{"compound": "TiTaTe4", "space_group": "C2/m", "method": "r²SCAN+rVV10", "net spin moment [μB/atom]": 0.00}
{"compound": "CsK2PdF5", "space_group": "P4/mbm", "method": "DFT (r2SCAN)", "ΔE(VB1–VB2) [eV]": 0.00}
{"compound": "Co2IrAl4", "space_group": "R-3m", "method": "DFT (r2SCAN)", "magnitude of the Co spin magnetic moment with spin-orbit coupling [μB]": 0.53}
{"compound": "PbCdS2", "space_group": "R-3m", "method": "DFT (r2SCAN)", "S quadrupolar coupling magnitude [MHz]": 0.385, "highest S NQR frequency [MHz]": 0.192}
{"compound": "NbPd6Ga", "space_group": "P4/mmm", "method": "DFT (r2SCAN)", "Ga 4p orbital occupancy per atom": 2.0, "mean energy of the filled gallium 4p states measured from the Fermi level [eV]": -4.18}
{"compound": "AlPSe4", "space_group": "C2/c", "method": "r²SCAN+rVV10", "stiffness matrix element C11 [GPa]": 23.0, "stiffness matrix element C12 [GPa]": 5.3, "stiffness matrix element C13 [GPa]": 4.5, "stiffness matrix element C22 [GPa]": 88.0, "stiffness matrix element C23 [GPa]": 1.6, "stiffness matrix element C33 [GPa]": 19.9}
{"compound": "SrPtZn2Al", "space_group": "Imm2", "method": "DFT (r2SCAN)", "hyperbolic spectral bandwidth Δ(ħω) [eV]": 0.00, "interband ε2 averaged over 800–2500 nm": 43}
{"compound": "Ta4BP", "space_group": "P4/mcc", "method": "DFT (r2SCAN)", "average QTAIM atomic volume of Ta [Å³]": 14.9, "average QTAIM atomic volume of B [Å³]": 11.3, "average QTAIM atomic volume of P [Å³]": 15.8}
{"compound": "BaMg2In2", "space_group": "P4/mmm", "method": "DFT (r2SCAN)", "R at λ = 450 nm [%]": 49, "R at λ = 550 nm [%]": 61, "R at λ = 633 nm [%]": 70, "R at λ = 650 nm [%]": 70}
{"compound": "Ca2LaNbO6", "space_group": "Pc", "method": "DFT (r2SCAN)", "stiffness matrix element C44 [GPa]": 74.1, "stiffness matrix element C55 [GPa]": 63.5, "stiffness matrix element C66 [GPa]": 67.5, "stiffness matrix element C15 [GPa]": 0.4, "stiffness matrix element C25 [GPa]": -16.4, "stiffness matrix element C35 [GPa]": 16.7}
{"compound": "Sc6As2PSe3", "space_group": "C2/m", "method": "DFT (r2SCAN)", "Sc 3d orbital occupancy per atom": 1.9, "mean energy of the filled scandium 3d states measured from the Fermi level [eV]": -3.28, "As 4s orbital occupancy per atom": 1.6, "mean energy of the filled arsenic 4s states measured from the Fermi level [eV]": -11.66, "As 4p orbital occupancy per atom": 4.1, "mean energy of the filled arsenic 4p states measured from the Fermi level [eV]": -3.47}
{"compound": "Rb3Tl3ZnCl8", "space_group": "R-3m", "method": "r²SCAN+rVV10", "average QTAIM atomic volume of Rb [Å³]": 27.7, "average QTAIM atomic volume of Tl [Å³]": 32.8, "average QTAIM atomic volume of Zn [Å³]": 10.8, "average QTAIM atomic volume of Cl [Å³]": 32.7}